Within PBE0-D3(BJ), the gas-phase reaction RhCp(C2H4)2 + NH3 → Rh(NH2)(C2H4)2 + CpH is found to have a magnitude of the transition state's imaginary frequency of 512 cm-1, a N-H distance in the transition state (breaking bond) of 1.661 Å, a Rh-C distance in the transition state (breaking bond) of 3.327 Å, a C-H distance in the transition state (forming bond) of 1.195 Å and a Rh-N distance in the transition state (forming bond) of 2.026 Å.
one Ir atom on free-standing pristine monolayer 1H-WSe2, at 6% biaxial tension was studied in r2SCAN+rVV10 (remark: not checked against measurements; a trap on the path costs more to leave), where its barrier to pass through the sheet from where it lands equals 0.70 eV.